- amorphous InGaZnO4 (cooled at 3 K/ps), O atom (bonded to 1 In, 1 Ga and 1 Zn; 3.73 Å from the defect) at interstitial H (charge -1; as H on metal; nearest metals Zn at 1.6 Å, Ga at 2.0 Å, Zn at 2.2 Å, Zn at 2.8 Å and Ga at 2.9 Å): r2SCAN (remark: such values missed their lab check; a learned potential made the glass; usually not the lowest form at this charge) ¹⁷O quadrupolar coupling constant C_Q 4.56 MHz, EFG asymmetry parameter η 0.57
- amorphous oxide with a metal composition of In:Ga:Zn = 2:1:1, O atom (bonded to 1 In and 2 Ga; 3.37 Å from the defect) at an O vacancy (charge +2; the missing O was bonded to 1 In, 1 Ga and 2 Zn; nearest metals Zn at 1.9 Å, In at 2.4 Å, Zn at 2.8 Å, Ga at 2.8 Å and Ga at 3.6 Å): LAK on r2SCAN geometries (remark: such values missed their lab check; a learned potential made the glass; includes a lasting rearrangement of the glass) ¹⁷O quadrupolar coupling constant C_Q 3.38 MHz
- amorphous In-Ga-Zn oxide (In:Ga:Zn = 1:1:4), O atom (of a hydroxyl; neighbours Ga at 1.91 Å (which has 4 O), Zn at 2.06 Å (3 O), Zn at 2.46 Å (5 O); H at 0.983 Å; 0.98 Å from the defect) at interstitial H (charge -1; as a hydroxyl; nearest metals Ga at 2.4 Å, Zn at 2.5 Å, Zn at 2.6 Å, Ga at 2.8 Å and Ga at 3.0 Å): HSE06 on r2SCAN geometries (remark: such values missed their lab check; a learned potential made the glass; it may ionize in a larger cell; metals trap two of the electrons, and in HSE06 such forms are almost never as stable as charge +1) ¹⁷O quadrupolar coupling constant C_Q -5.47 MHz, EFG asymmetry parameter η 0.46
- amorphous oxide with a metal composition of In:Ga:Zn = 2:2:1, O atom (bonded to 3 Ga and 1 Zn; to 2 Ga and 1 Zn without the defect; 3.12 Å from the defect) at interstitial H (charge -1; as a hydroxyl; nearest metals Ga at 2.3 Å, Ga at 2.8 Å, In at 2.9 Å, Zn at 2.9 Å and In at 3.3 Å): r2SCAN (remark: such values missed their lab check; a learned potential made the glass; metals trap two of the electrons, and in HSE06 such forms are almost never as stable as charge +1; includes a lasting rearrangement of the glass) ¹⁷O quadrupolar coupling constant C_Q 3.81 MHz, EFG asymmetry parameter η 0.27
- amorphous Ga$_2$O$_3$, O atom (bonded to 3 Ga; 3.32 Å from the defect) at an O vacancy (charge +2; the missing O was bonded to 3 Ga; nearest metals Ga at 1.9 Å, Ga at 2.1 Å, Ga at 2.3 Å, Ga at 3.0 Å and Ga at 3.1 Å): LAK on r2SCAN geometries (remark: such values missed their lab check; a learned potential made the glass; includes a lasting rearrangement of the glass) ¹⁷O quadrupolar coupling constant C_Q 4.38 MHz
- amorphous oxide with a metal composition of In:Ga:Zn = 3:1:2, O atom (neighbours Zn at 1.84 Å (which has 4 O), In at 2.10 Å (5 O), In at 2.13 Å (5 O); 3.04 Å from the defect) at an O vacancy holding one H (charge +1; as H on metal; the missing O was bonded to 2 In and 2 Zn; nearest metals Zn at 1.9 Å, In at 2.1 Å, In at 2.9 Å, Zn at 3.1 Å and Ga at 3.1 Å): LAK on r2SCAN geometries (remark: such values missed their lab check; a learned potential made the glass) ¹⁷O quadrupolar coupling constant C_Q 4.33 MHz, EFG asymmetry parameter η 0.42
- amorphous Ga-Zn oxide (Ga:Zn = 5:1), O atom (bonded to 3 Ga; 3.47 Å from the defect) at interstitial H (charge -1; as a hydroxyl; nearest metals Ga at 2.4 Å, Ga at 2.4 Å, Zn at 2.9 Å, Ga at 2.9 Å and Ga at 3.3 Å): HSE06 on r2SCAN geometries (remark: such values missed their lab check; a learned potential made the glass; metals trap two of the electrons, and in HSE06 such forms are almost never as stable as charge +1) ¹⁷O quadrupolar coupling constant C_Q 6.23 MHz
- Ga-Zn-O in the amorphous phase (Ga:Zn at. ratio 1:1), O atom (bonded to 2 Ga and 1 Zn at 1.86 to 1.93 Å), defect-free, quenched sample 2: r2SCAN with semicore states (remark: such values missed their lab check; a learned potential made the glass) ¹⁷O quadrupolar coupling constant C_Q 4.82 MHz
- amorphous In-Ga-Zn oxide (In:Ga:Zn = 1:3:6), O atom (bonded to 1 In and 2 Zn; 3.00 Å from the defect) at interstitial H (charge -1; as H on metal; nearest metals Ga at 1.6 Å, Zn at 2.1 Å, In at 2.7 Å, Zn at 3.2 Å and Ga at 3.3 Å): r2SCAN (remark: such values missed their lab check; a learned potential made the glass; usually not the lowest form at this charge; includes a lasting rearrangement of the glass) ¹⁷O quadrupolar coupling constant C_Q 5.28 MHz, EFG asymmetry parameter η 0.34
- amorphous oxide with a metal composition of In:Ga:Zn = 1:1:2, O atom (bonded to 2 In, 1 Ga and 1 Zn at 1.99 to 2.25 Å), defect-free, quenched sample 3: LAK on r2SCAN geometries (remark: such values missed their lab check; a learned potential made the glass; the sign means little, as η is near 1) ¹⁷O quadrupolar coupling constant C_Q 2.42 MHz
- amorphous oxide with a metal composition of In:Ga:Zn = 4:2:3, O atom (bonded to 1 In and 3 Zn; 3.93 Å from the defect) at interstitial H (charge -1; as a hydroxyl; nearest metals Ga at 2.2 Å, Zn at 2.2 Å, Ga at 2.5 Å, Zn at 2.6 Å and In at 3.1 Å): HSE06 on r2SCAN geometries (remark: such values missed their lab check; a learned potential made the glass; metals trap two of the electrons, and in HSE06 such forms are almost never as stable as charge +1; includes a lasting rearrangement of the glass) ¹⁷O quadrupolar coupling constant C_Q 2.64 MHz
- In-Ga-O in the amorphous phase (In:Ga at. ratio 1:1), O atom (bonded to 1 In and 2 Ga; 1.72 Å from the defect) at an O vacancy (charge +2; the missing O was bonded to 1 In and 2 Ga; nearest metals Ga at 1.9 Å, In at 2.5 Å, Ga at 2.7 Å, In at 3.4 Å and Ga at 3.5 Å): HSE06 on r2SCAN geometries (remark: such values missed their lab check; a learned potential made the glass; includes a lasting rearrangement of the glass) ¹⁷O quadrupolar coupling constant C_Q 5.49 MHz
- amorphous In-Zn oxide (In:Zn = 1:5), O atom (neighbours Zn at 1.89 Å (which has 4 O), Zn at 1.92 Å (4 O), Zn at 1.96 Å (4 O), Zn at 2.04 Å (5 O); 3.36 Å from the defect) at an O vacancy (charge +2; the missing O was bonded to 4 Zn; nearest metals Zn at 1.7 Å, Zn at 2.1 Å, Zn at 2.9 Å, Zn at 2.9 Å and Zn at 3.0 Å): HSE06 on r2SCAN geometries (remark: such values missed their lab check; a learned potential made the glass) ¹⁷O quadrupolar coupling constant C_Q 1.54 MHz, EFG asymmetry parameter η 0.87
- In-Zn-O in the amorphous phase (In:Zn at. ratio 1:3), O atom (bonded to 1 In and 3 Zn at 1.96 to 2.32 Å), defect-free, quenched sample 3: r2SCAN (remark: such values missed their lab check; a learned potential made the glass) ¹⁷O quadrupolar coupling constant C_Q -2.51 MHz, EFG asymmetry parameter η 0.77
- In-Zn-O in the amorphous phase (In:Zn at. ratio 5:1), O atom (bonded to 4 In at 2.15 to 2.26 Å), defect-free, quenched sample 2: LAK on r2SCAN geometries (remark: such values missed their lab check; a learned potential made the glass; the sign means little, as η is near 1) ¹⁷O quadrupolar coupling constant C_Q -1.67 MHz
- amorphous oxide with a metal composition of In:Ga:Zn = 5:1:3, O atom (bonded to 1 In, 1 Ga and 2 Zn; 3.18 Å from the defect) at an O vacancy holding one H (charge +1; as H on metal; the missing O was bonded to 3 In and 1 Ga; nearest metals Ga at 1.8 Å, In at 2.2 Å, In at 2.3 Å, In at 2.3 Å and In at 3.4 Å): r2SCAN (remark: such values missed their lab check; a learned potential made the glass) ¹⁷O quadrupolar coupling constant C_Q 3.16 MHz, EFG asymmetry parameter η 0.05
- amorphous In-Ga-Zn oxide (In:Ga:Zn = 5:1:6), O atom (bonded to 2 In and 2 Zn at 2.01 to 2.22 Å), defect-free, quenched sample 2: r2SCAN (remark: such values missed their lab check; a learned potential made the glass) ¹⁷O quadrupolar coupling constant C_Q -2.23 MHz, EFG asymmetry parameter η 0.10